NbLaBa2O6 (No. 87) (uniaxial strain ∥ [100]: +1.6%) was studied in r²SCAN, where its calculated band gap equals 3.56 eV.
In the lab, unstrained NbLuO4 (C2/c) shows a static permittivity of 17.4 (ceramic, microwave frequency (GHz)). fergusonite NbLuO4 (uniaxial strain ∥ [100]: +0.8%) was studied in r²SCAN, where its static dielectric constant equals 20.2.
GaInAgMg (No. 8) was studied in LDA, where its formation energy equals -0.09 eV per atom.
BaAg2P2 (I4/mmm) was studied in MACE-MPA-0 (machine-learned potential), where its lowest optical phonon at the zone centre (negative if imaginary) equals 53.63 cm⁻¹.
Within HSE06, ZnLiH3 (No. 167) is found to have a transverse speed of sound in a polycrystal of 2.672 km/s and an elastic Debye temperature of 414.5 K.
ordered Cs0.25Rb0.75Te (No. 6) was studied in PET-OMAD-S (machine-learned potential), where its bulk modulus equals 14 GPa.
LaMgAg2In2 (P-3m1) was studied in GGA-PBEsol, where its density of states within about 0.2 eV of the Fermi level equals 0.603 states/eV per atom, its shear modulus (Hill average) equals 20.75 GPa, its Young's modulus (Hill average) equals 56.25 GPa, its elastic constant C11 equals 114.0 GPa, its elastic constant C12 equals 56.01 GPa and its elastic constant C13 equals 55.25 GPa.
Gd3TiO (P-4m2) was studied in GGA-PBEsol (remark: doubtful), where its volume equals 21.4 Å³ per atom.
Mn2FeIn (P4/mmm) was studied in HSE06 (remark: doubtful: this method may have relaxed the cell to another structure than the given one), where its elastic constant C13 equals 67.06 GPa, its elastic constant C33 equals 131.0 GPa, its elastic constant C44 equals 65.33 GPa and its largest spin moment on one atom equals 4.239 μB.
TaTi3Ge2 (No. 10) was studied in r²SCAN, where its density of states within about 0.4 eV of the Fermi level equals 0.717 states/eV per atom and its highest zone-centre vibration of the computed cell equals 324.5 cm⁻¹.
Within r²SCAN, Mn2V3TaTi4 (No. 38) is found to have a longest distance from V to its first shell of neighbours of 3.298 Å.
Mo5Lu (No. 123) (uniaxial strain ∥ [100]: +0.5%) was studied in GGA-PBEsol, where its volume equals 16.6 Å³ per atom.